Simulation summary

According to r2SCAN+rVV10, monoclinic (P21/c) Hf0.5Zr0.5O2 with Y on 12.5% and Ce on 6.25% of cation sites and compensating vacancies on 3.12% of O sites (cell and ions relaxed to zero stress, single Hf13Zr13Y4Ce2O62 SQS cell) (remark: the monoclinic phase is strongly distorted) has a mean qB(Y) of 2.25 e, a mean qB(Hf) of 2.71 e, a mean qB(Zr) of 2.68 e, a mean qB(Ce) of 2.40 e and a mean qB(O) of -1.35 e.
According to r2SCAN+rVV10, monoclinic (P21/c) Hf0.5Zr0.5O2 with Y on 6.25% and Ga on 6.25% of cation sites and compensating vacancies on 3.12% of O sites (cell and ions relaxed to zero stress, single Hf14Zr14Y2Ga2O62 SQS cell) has a mean qB(Y) of 2.25 e, a mean qB(Hf) of 2.71 e, a mean qB(Zr) of 2.68 e, a mean qB(Ga) of 1.99 e and a mean qB(O) of -1.35 e.
At the r2SCAN+rVV10 level, ZrO2 with the monoclinic P21/c structure, Y acceptors on 18.8% of the cation sublattice, O-site vacancies (4.69%) providing charge compensation (cell and ions relaxed to zero stress, single Zr26Y6O61 SQS cell) shows a mean qB(Y) of 2.24 e, a mean qB(Zr) of 2.67 e and a mean qB(O) of -1.36 e.
According to r2SCAN+rVV10, Y-doped polar orthorhombic Hf0.5Zr0.5O2 (Pca2₁) with Y on 6.25% of cation sites and charge-compensating vacancies on 1.56% of O sites ((001) film, equibiaxial strain +1%, one SQS realization, cell contents Hf15Zr15Y2O63) has a mean qB(Y) of 2.24 e, a mean qB(Hf) of 2.73 e, a mean qB(Zr) of 2.69 e and a mean qB(O) of -1.36 e.
At the r2SCAN+rVV10 level, Y-Ta co-doped m-ZrO2 (P21/c), 6.25 cat% Y and 6.25 cat% Ta (cell and ions relaxed to zero stress, single Zr28Y2Ta2O64 SQS cell) shows a mean qB(Y) of 2.24 e, a mean qB(Zr) of 2.68 e, a mean qB(Ta) of 3.04 e and a mean qB(O) of -1.34 e.
According to r2SCAN+rVV10, Y-Ta co-doped m-ZrO2 (P21/c), 6.25 cat% Y and 6.25 cat% Ta (polar-phase (001) in-plane lattice, ε∥ = +2%, this phase in its lowest-energy epitaxial orientation, single quasirandom Zr28Y2Ta2O64 supercell) has a mean qB(Y) of 2.24 e, a mean qB(Zr) of 2.68 e, a mean qB(Ta) of 3.03 e and a mean qB(O) of -1.34 e.
At the r2SCAN+rVV10 level, tetragonal (P42/nmc) HfO2 with Y on 6.25% of the cation sites and compensating vacancies on 1.56% of the O sites (clamped to the polar phase's (001) plane at +2% biaxial strain, in its own lowest orientation, one quasi-random Hf30Y2O63 cell) (remark: the tetragonal cell is distorted, and is tetragonal only on average) shows a mean qB(Y) of 2.27 e, a mean qB(Hf) of 2.73 e and a mean qB(O) of -1.37 e.
At the r2SCAN+rVV10 level, Y-doped polar orthorhombic ZrO2 (Pca2₁) with Y on 6.25% of cation sites and charge-compensating vacancies on 1.56% of O sites (polar-phase (111) in-plane lattice, ε∥ = -3%, this phase in its lowest-energy epitaxial orientation, single quasirandom Zr30Y2O63 supercell) shows a mean qB(Y) of 2.23 e, a mean qB(Zr) of 2.68 e and a mean qB(O) of -1.35 e.
According to r2SCAN+rVV10, tetragonal Hf0.5Zr0.5O2 in P42/nmc with Y at 6.25% and Gd at 6.25% of the cation sites and O vacancies at 3.12% of the O sites for charge neutrality (cell and ions relaxed to zero stress, single Hf14Zr14Y2Gd2O62 SQS cell) (remark: the tetragonal cell is distorted, and is tetragonal only on average; nearer to cubic than to tetragonal) has a mean qB(Y) of 2.26 e, a mean qB(Hf) of 2.73 e, a mean qB(Zr) of 2.70 e, a mean qB(Gd) of 2.21 e and a mean qB(O) of -1.37 e.
At the r2SCAN+rVV10 level, monoclinic (P21/c) ZrO2 with Y on 6.25% and Ti on 3.12% of cation sites and compensating vacancies on 1.56% of O sites (cell and ions relaxed to zero stress, single Zr29Y2TiO63 SQS cell) shows a mean qB(Y) of 2.24 e, a mean qB(Zr) of 2.68 e, a mean qB(Ti) of 2.31 e and a mean qB(O) of -1.34 e.
According to r2SCAN+rVV10, antipolar orthorhombic (Pbca) ZrO2 with Y on 3.12% of the cation sites and Ta on 3.12% of the cation sites (stress-free, one quasi-random Zr30YTaO64 cell) has a mean qB(Y) of 2.25 e, a mean qB(Zr) of 2.69 e, a mean qB(Ta) of 3.04 e and a mean qB(O) of -1.34 e.
At the r2SCAN+rVV10 level, HfO2 in the orthorhombic Pbcn structure with 12.5% Y and 12.5% Ta substitution on the cation sublattice (cell and ions relaxed to zero stress, single Hf24Y4Ta4O64 SQS cell) shows a mean qB(Y) of 2.26 e, a mean qB(Hf) of 2.74 e, a mean qB(Ta) of 3.05 e and a mean qB(O) of -1.36 e.